Simulation summary

| Formula | Symmetry | Case | Functional | Result |
|---|---|---|---|---|
| In2GaAs2Sb | P3m1 | -0.8% uniaxial strain along [0001] | TM | cell volume per atom 28 A^3/atom |
| ordered Ga0.5Al0.5BN2 | Amm2 | - | PET-OMAD-S (machine-learned potential) | B_0 260 GPa |